{"compound": "gas-phase dissociative ionization e⁻ + NEtMe2 → NEtMe + CH3⁺ + 2 e⁻", "system": "parent molecule: ethyldimethylamine", "method": "ωB97M-V//ωB97X-D3(BJ)", "Eth (thermochemical, 0 K) [eV]": 12.97}
{"compound": "the gas-phase ion-pair formation e⁻ + GeMe2Br → GeMeBr⁺ + CH3⁻ + e⁻", "method": "r²SCAN-D4//ωB97X-D3(BJ)", "remark": "not checked against measurements", "Eth (thermochemical, 0 K) [eV]": 10.33}
{"compound": "gas-phase dissociative electron attachment e⁻ + Se(SiMe3)Cl → Se(SiMe3) + Cl⁻", "method": "r²SCAN-D4//ωB97X-D3(BJ)", "remark": "not checked against measurements", "Eth (thermochemical, 0 K) [eV]": -0.94}
{"compound": "gas-phase dissociative electron attachment e⁻ + SiMe2(nPr) → SiMe(nPr)⁻ + CH3", "method": "CCSD(T)//ωB97X-D3(BJ)", "remark": "not checked against measurements", "Eth (thermochemical, 0 K) [eV]": 2.12}